{"formula": "Au2BaS5Sn", "sg": "C222_1, #20", "xc": "r2SCAN meta-GGA", "volume [Å³/atom]": 25}
{"formula": "Co2FeGe2", "sg": "P-6m2, #187", "xc": "r2SCAN meta-GGA", "net moment [μB/atom]": 1.1}
{"formula": "Cl3Na7O2", "sg": "I4/mmm, #139", "xc": "r2SCAN meta-GGA", "energy of formation [eV/atom]": -1.7}
{"formula": "FeN2Si", "sg": "Pna2_1, #33", "xc": "r2SCAN meta-GGA", "energy of formation [eV/atom]": -0.7}